Simulation summary

Compound	Case	Theory	Remark	Initial-state Zn 1s binding-energy shift (relative to its element's mean in the defect-free film) [eV]	Initial-state Zn 1s binding-energy shift (relative to the same atom without the defect) [eV]
reduced-density amorphous InGaZnO4 (ρ = 5.53 g cm⁻³)	Zn atom (bonded to 4 O; 3.84 Å from the defect) at an O vacancy holding two H (charge +2; as one H on metal and a hydroxyl; the missing O was bonded to 1 In and 2 Ga; nearest metals Ga at 1.7 Å, In at 2.2 Å, Ga at 2.5 Å, Zn at 3.0 Å and Ga at 3.5 Å)	r2SCAN	not checked against measurements; a learned potential made the glass; without the cell's charged background, about 0.2 eV higher per unit of positive charge; with the core hole its sign may differ	0.28	-0.01